r²SCAN+rVV10 predicts that an Ag(111) [Fm-3m]/AlSb(111)B [F-43m] stack, fit 2 (remark: this method failed a lab check: work of separation) has a work of separation of 1.35 J/m².

r²SCAN+rVV10 predicts that a W(100) [Pm-3n]/ZnO(10-10) [P63mc] stack (remark: this method failed a lab check: work of separation) has a work of separation of 2.90 J/m².

r²SCAN+rVV10 gives a Pt2Si(101) [I4/mmm]/ZnS(110) [F-43m] stack (remark: this method failed a lab check: work of separation) a work of separation of 1.03 J/m².

r²SCAN+rVV10 gives a Pt(100) [Fm-3m]/CuMnAs(001) [P4/nmm] stack a work of separation of 4.93 J/m², a shortest distance across of 2.64 Å and a contact potential of 1.21 eV.